Computed values

1. caesium lead iodide(110) surface (space group #63), thickness t = 9.0 Å: PBEsol electron affinity (EA) 3.18 eV
2. GeI4Pb (space group #12), 2D sheet, 3-layer slab: HISS+SOC electron affinity (EA) 4.08 eV
3. Al3As3Ga3PSb2(010) surface (space group #8), thickness t = 12.3 Å: r²SCAN electron affinity (EA) 4.07 eV
4. AlHPRb(11-20) surface (space group #186), thickness t = 7.9 Å: PBEsol electron affinity (EA) 1.94 eV
5. BaCrO4Sr(010) surface (space group #11), thickness t = 8.7 Å: HSE06 electron affinity (EA) 1.95 eV
6. K2PdS2(010) surface (space group #36), thickness t = 22.9 Å: AM05 electron affinity (EA) 2.63 eV
7. BiCuMnSe3(010) surface (space group #11), thickness t = 7.9 Å: PBEsol (remark: not the ground state) electron affinity (EA) 4.62 eV
8. chromic oxide, slab model of the (010) surface, thickness: approx. 8 Å: PBEsol (remark: not the ground state) electron affinity (EA) 3.83 eV
9. Ge2Si3Sn(010) surface (space group #8), H-capped slab of thickness 4.0 Å: vdW-DF2 electron affinity (EA) 3.27 eV
10. wurtz-stannite CdGeLi2S4(110) surface, thickness t = 10.2 Å: HSEsol electron affinity (EA) 2.93 eV
11. caesium manganese bromide(10-10) surface (space group #194), thickness t = 6.5 Å: r²SCAN (remark: not the ground state) electron affinity (EA) 2.62 eV
12. GeSSeSn (space group #11), 2D sheet, 2-layer slab: r2SCAN+rVV10 electron affinity (EA) 3.85 eV
13. Fr2ThI6 (space group P-3m1), (10-10) surface, 7.3 Å film: HSE06 electron affinity (EA) 2.04 eV
14. BPSe4(100) surface (space group #82), thickness t = 8.4 Å: WC electron affinity (EA) 5.03 eV
15. Hf2PtS3Se3, neutral S-site vacancy (V_S) (site 1 of 3) in a sheet, 27-atom host supercell: r²SCAN electron affinity (EA) 5.53 eV
16. AlInPSb(11-20) surface (space group #156), thickness t = 4.2 Å: r²SCAN electron affinity (EA) 3.67 eV